Simulation summary

We ran r2SCAN + T-matrix and Boltzmann transport on the point defect Siᵢ in β-gallium sesquioxide [No. 12] (charge +4, no free-carrier scattering, 1e20 defects/cm³) (remark: this method missed its lab check on dopants that give free carriers; the defect's scattering is probably a little low; the longest shear waves are probably too slow; rough, as a distortion around the defect is nearly unstable) and found that its mean phonon-defect scattering rate at 1 THz (force-constant perturbation only) is 350 ns⁻¹.